First-principles data

Q: What does r²SCAN give for SnBiTe3 in P21/m, No. 11?
A: The energy of formation is -0.21 eV per atom.

Q: What does optB88-vdW give for Ti3Ag3Au in Cmcm (Cmcm order with 56% unlike pairs) (remark: doubtful: it includes the strain energy of another functional's geometry)?
A: The energy of formation is -0.11 eV per atom.

Q: What does RPA@r2SCAN give for ScRu2Sb2 in I4/mmm, No. 139?
A: The energy of formation is -0.21 eV per atom.

Task: estimate the HSE result for Ni5GaAs in P4/mmm, No. 123 (remark: doubtful: it includes the strain energy of another functional's geometry).
Answer: energy of formation -0.35 eV per atom

Task: estimate the HSE result for B19 WIr.
Answer: energy of formation -0.33 eV per atom

Task: estimate the SevenNet-0 (machine-learned potential) result for YZnAl4 in F-43m, No. 216.
Answer: energy of formation -0.23 eV per atom

Task: estimate the OFR2 result for Chevrel-phase Mo3Se4 (remark: doubtful: it includes the strain energy of another functional's geometry).
Answer: energy of formation -0.57 eV per atom

Task: estimate the GGA-PBEsol result for Rh3CuAl4 in P4/mmm, No. 123.
Answer: energy of formation -0.88 eV per atom